First-principles data

Hf(CH3NCH2)(N(CH3)2)3 adsorbed at the HfN(100) facet with mixed hafnium and nitrogen termination
functional: r2SCAN+rVV10//rev-vdW-DF2
remark: the same calculation in rev-vdW-DF2 missed its lab check; the program warned about an electronic state
formation energy ΔEf with respect to solid hafnium and gaseous CH4, NH3 and H2: 2.36 eV

B-doped 3C-SiC (F-43m) with 3.7% of the Si sites substituted (1.8×10²¹ cm⁻³), periodic array of neutral dopants, at the undoped r2SCAN lattice, no spin-orbit coupling
functional: TASK on r2SCAN geometries
remark: not checked against measurements
hole–dopant scattering potential (rms matrix element × cell volume) for states 0.83 Å⁻¹ apart and 0.26 eV from the band edge: 16 eV Å³

α-Al2O3, Ru at an interstitial site, charge -2, atom: Al with 4 O at 1.78 to 2.32 Å and 1 Ru at 2.18 Å, 2.2 Å from the defect
functional: r2SCAN meta-GGA
ground-state Bader charge of Al: 2.38 e
defect-induced change in the Bader charge on aluminum: -0.13 e

melt-quenched amorphous InGaZnO4 (quench rate 270 K/ps), In atom (bonded to 5 O; 3.50 Å from the defect) at interstitial H (charge -1; as H on metal; nearest metals Ga at 1.8 Å, Zn at 1.8 Å, Zn at 2.0 Å, Ga at 2.7 Å and In at 3.5 Å)
functional: HSE06 on r2SCAN geometries
remark: such values missed their lab check, which had only other elements; a learned potential made the glass; usually not the lowest form at this charge
QCC C_Q for In-115: 162 MHz

VSi2 (P6_222), antisite disorder, long-range order parameter 0.76, where 1 is ordered and 0 random
functional: LDA on PBEsol geometries
DOS at EF: 0.51 states/(eV atom)
energy per atom relative to the perfect crystal: 0.215 eV atom⁻¹

C-Si bond scission in adsorbed SiC to give C* + Si* on Al/Rh-terminated RhAl(110)
functional: harmonic transition-state theory on r2SCAN+rVV10//rev-vdW-DF2
remark: the same calculation in rev-vdW-DF2 missed its lab check on barriers; the saddle has no imaginary mode on a rigid slab
log10 of the forward rate constant in s⁻¹ at 200 °C: 4.4
log10 of the forward rate constant in s⁻¹ at 300 °C: 5.9
log10 of the forward rate constant in s⁻¹ at 400 °C: 6.9
300 °C reverse rate constant per site at unit coverages, log10(k/s⁻¹): 8.8

bare, unpassivated NiSi(010) (space group No. 62, Pnma setting, b shortest), surface Ni atom (bonded to 4 Si, and to C of the adsorbate; 0.1 Å above the adsorbate-free surface's top heavy atom) beside intact adsorbed Co(CO)3(NO), coverage 0.89 per nm²
functional: r2SCAN+rVV10
remark: the thin slab distorts; the surface is metastable, as it has a lower form; partly dissociated, with a bond stretched by over 18%; a bond of the surface opens
minimum bond distance r_min(Ni–Si): 2.24 Å
longest Ni-Si bond distance: 2.37 Å
Ni–C bond length to the adsorbate: 2.00 Å

Si4O5N2 (amorphous), one H2 molecule, at one cell's lowest site, centred 2.85 Å from the nearest atom of the undisturbed glass, closest contact H to O 2.72 Å
functional: r2SCAN on r2SCAN+rVV10 geometries
remark: not checked against measurements; a learned potential made the glass
gas insertion energy E_ins (w.r.t. the free gas, negative for binding): -0.02 eV

amorphous In-Ga-Zn oxide (In:Ga:Zn = 3:1:1), In atom (bonded to 7 O; to 6 O without the defect; 3.52 Å from the defect) at interstitial H (charge -1; as H on metal; nearest metals Zn at 1.6 Å, Zn at 1.7 Å, In at 2.6 Å, In at 2.7 Å and In at 3.5 Å)
functional: r2SCAN meta-GGA
remark: not checked against measurements; a learned potential made the glass; usually not the lowest form at this charge; includes a lasting rearrangement of the glass; without the cell's charged background, about 0.2 eV higher per unit of positive charge; with the core hole its sign may differ
In 1s BE shift (initial state only) vs. mean In BE of the defect-free film: 0.17 eV
initial-state contribution to the In 1s binding energy shift, referenced to the same atom with no defect present: -0.01 eV

atomic F adsorbed on Co(0001)
functional: detailed balance with unit sticking on rev-vdW-DF2
remark: this method missed its lab check on binding energies
log10 k_des (s⁻¹) at 200 °C: -31.8
log10 k_des (s⁻¹) at 300 °C: -23.7
log10 k_des (s⁻¹) at 400 °C: -18.1

planar-constrained hexagonal h-GaN with 33.3% of the cations replaced by Y, clamped to the wurtzite phase's (0001) plane at -3% biaxial strain, one quasi-random Ga32Y16N48 cell
functional: HSE06 on r2SCAN+rVV10 geometries
remark: not checked against measurements
film energy relative to the wurtzite-type film: 402.2 meV per formula unit

wurtzite-structure AlN containing 8.33 at.% beryllium and 8.33 at.% zirconium relative to total cations, stress-free, one quasi-random Al40Be4Zr4N48 cell
functional: HSE06 hybrid DFT
remark: this method missed its lab check
computed Eg (counting any defect levels): 3.90 eV

amorphous 2:2:1 indium-gallium-zinc oxide, nearest metal to an H on metal at interstitial H (charge -1)
functional: HSE06 ΔSCF on r2SCAN geometries
remark: not checked against measurements; a learned potential made the glass; without the cell's charged background, about 0.2 eV higher per unit of positive charge; some sites aren't minima in HSE06; some sites include a lasting rearrangement of the glass; most sites probably have a lower form
mean In 3d core-level binding-energy shift over 15 In sites (relative to the In mean in the defect-free film): -0.18 eV
minimum In 3d core-level binding-energy shift over 15 In sites (relative to the In mean in the defect-free film): -0.68 eV
highest In 3d core-level shift among 15 In sites, relative to the mean In 3d binding energy of the defect-free film: 0.44 eV
In 3d core-level binding energy shift relative to the In average in the defect-free film, averaged over the 5 sites bonded to 4 O and 1 H: -0.27 eV
In 3d core-level binding energy shift relative to the In average in the defect-free film, averaged over the 8 sites bonded to 5 O and 1 H: -0.17 eV

Si, Pt at an interstitial site, charge +1, spin 1/2, about C2h symmetry, nucleus: Si with 4 Si at 2.35 to 2.37 Å, 3.75 Å from the atom with the most spin, mean of 4 alike
functional: HSE06 hybrid DFT
remark: probably depends on the cell's size; the isotropic part lacks core polarization
eigenvalue of A(²⁹Si) closest to zero: -3.59 MHz
²⁹Si A-tensor principal component of second-largest magnitude: -3.65 MHz
²⁹Si principal hyperfine coupling constant of largest magnitude: -8.96 MHz

elementary step cyclo[C(CH(CH3)2)CH(O)CHC(CH2)CHCH]* + O* -> cyclo[C(C(CH3)2)CH(O)CHC(CH2)CHCH]* + OH* on the Ru(0001) surface
functional: RPBE//rev-vdW-DF2
remark: not checked against measurements
reaction energy relative to isolated adsorbed species, without coadsorbate interactions: 0.96 eV

clean Si(001)-2×1, with one C atom in the nearest like top site that isn't bonded to the site, reaction PH3(g) → PH2* + H* (dissociative adsorption) at the two atoms of one dimer (bare Si and bare Si), 2.36 nm² cell
functional: transition-state theory on RPBE//r2SCAN+rVV10
remark: r2SCAN+rVV10 missed its lab check on barriers
log10 r (r in s⁻¹ per free site), from the gas phase at 1 Torr and 600 °C: 2.5
log10 r (r in s⁻¹ per free site), from the gas phase at 1 Torr and 800 °C: 2.5
log10 r (r in s⁻¹ per free site), from the gas phase at 1 Torr and 1000 °C: 2.6
log10 of the rate coefficient in s⁻¹ for crossing the barrier out of the adsorbed state at 400 °C: 8.3
log10 of the rate coefficient in s⁻¹ for crossing the barrier out of the adsorbed state at 600 °C: 9.3
log10 of the rate coefficient in s⁻¹ for crossing the barrier out of the adsorbed state at 800 °C: 9.9

H3PO4-promoted Si–N hydrolysis of the silicon nitride model cluster Si(NH2)F2-NH2 in water, 3 further explicit waters, etchant at 1 mol/L, associative path
functional: ωB97M-V/SMD//B3LYP-D4
remark: this method missed its lab check; the change with temperature is unreliable; ωB97M-V's Si-N barriers are far below those from measured etch rates
largest free energy barrier at 80 °C measured from the reactants or any preceding minimum: 61.0 kJ mol⁻¹
log10 of the reaction rate per bond in 1/s from the Eyring equation at 80 °C with 1 M etchant: 3.8
largest free energy barrier at 160 °C measured from the reactants or any preceding minimum: 60.2 kJ mol⁻¹
log10 of the reaction rate per bond in 1/s from the Eyring equation at 160 °C with 1 M etchant: 5.7

free pair of neutral niobium and iridium atoms, lowest electronic state found, head-on collision, by centre-of-mass energy
functional: scalar-relativistic LDA
remark: not checked against measurements; lacks spin-orbit coupling, which matters here
minimum internuclear distance at a collision energy of 1 eV: 1.614 Å
minimum internuclear distance at a collision energy of 3 eV: 1.581 Å
minimum internuclear distance at a collision energy of 10 eV: 1.499 Å
minimum internuclear distance at a collision energy of 30 eV: 1.363 Å
minimum internuclear distance at a collision energy of 100 eV: 1.156 Å

RhCl(CO)2* → Rh(CO)2* + Cl* on Rh(111) precovered with 7.9 CO/nm², 1.01 nm² cell
functional: harmonic transition-state theory on optB88-vdW//rev-vdW-DF2
remark: the same calculation in rev-vdW-DF2 missed its lab check on clean surfaces' barriers; the barrier may be too high, as the path starts above the reactants' lowest state; the layer rearranges into a higher form than its reference, and a lower one may exist; any barrier to entering the layer is left out; may be too fast, as any rise to the separated fragments isn't counted
log10(sr) at 300 °C, with sr the reactive sticking coefficient without blocking by the layer: 0.0

non-crystalline SiBCN with 8 atom % H (represented by Si28B24N54C8H10), reaction B-C + HF → B-F + H-C of one molecule with one B-C bond, at one 1.55 Å bond picked for a low transition state, with the attacked B bonded to 2 N and 1 C, and the leaving C to 3 B and 1 Si at angles of 93°, 99° and 105° to the bond
functional: PBE0-D3(BJ) on r2SCAN+rVV10 geometries
remark: barely checked against measurements; the glass is a bond-switching model; this glass's gap and easiest reactions may be those of defects; probably about 0.2 eV too low, to judge by coupled cluster on molecules
energy of the activated complex relative to the free gas and the bare glass: 1.17 eV
E_act with respect to the molecule's most favorable state next to the bond: 1.92 eV

Zr-doped wurtzite AlN with Zr on 6.25% of cation sites and charge-compensating vacancies on 2.08% of cation sites, stress-free, one quasi-random Al44Zr3N48 cell
functional: GGA-PBEsol
open-circuit longitudinal sound velocity along the c axis: 9.84 km s⁻¹

amorphous In-Zn oxide (In:Zn = 5:1), O atom (bonded to 3 In and 1 Zn; 2.64 Å from the defect) at an O vacancy holding one H (charge +1; as H on metal; the missing O was bonded to 4 In and 1 Zn; nearest metals Zn at 1.9 Å, In at 2.4 Å, In at 2.6 Å, In at 2.8 Å and In at 2.8 Å)
functional: r2SCAN meta-GGA
remark: not checked against measurements; a learned potential made the glass; without the cell's charged background, about 0.2 eV higher per unit of positive charge; with the core hole its sign may differ
O 1s BE shift (initial state only) vs. mean O BE of the defect-free film: 0.68 eV
initial-state contribution to the O 1s binding energy shift, referenced to the same atom with no defect present: 0.32 eV

fluorinated HfO2(-111) (monoclinic, rearranged, with F) following O → 2 F substitution at 2.3 sites/nm², 1.31 nm² cell
functional: r2SCAN+rVV10
remark: a rebuilt layer, which a real surface needn't reach
nbb,broken per simulation cell: 4

the gas-phase reaction Ta(NtBu)(NEt2)3 → Ta(NtBu)H(NEt2)2 + EtN=CHMe
functional: ωB97M-V//PBE0-D3(BJ)
remark: not checked against measurements
molar enthalpy of reaction, Δ_rH_m, at 298 K: 162.8 kJ mol⁻¹
ΔG (298 K, 1 bar): 104 kJ mol⁻¹
ΔG (500 K, 1 bar): 61 kJ mol⁻¹
ΔG (700 K, 1 bar): 17 kJ mol⁻¹